Simulation summary

Compound	Case	Functional	Remark	Quadrupole coupling C_Q of ¹⁷O [MHz]
low-density amorphous structure of InGaZnO4 at 5.53 grams per cubic centimetre	O atom (bonded to 1 In and 2 Ga at 1.84 to 2.17 Å), defect-free quenched configuration #1	HSE06 on r2SCAN geometries	such values missed their lab check; a learned potential made the glass	4.63